Calculated properties

## Ba2 Mn1 S3 [C2221]
DFT-HSE06 results
theoretical smallest valence-to-conduction band separation at the same k-point: 3.04 eV

## LiMgH3 [R3c]
DFT-HSE06 results
theoretical smallest valence-to-conduction band separation at the same k-point: 5.45 eV

## Bi1 O2 Tl1 [C2/c]
DFT-HSE06 results
theoretical smallest valence-to-conduction band separation at the same k-point: 3.14 eV

## Pb2O3 [R-3c]
DFT-HSE06 results
theoretical smallest valence-to-conduction band separation at the same k-point: 3.05 eV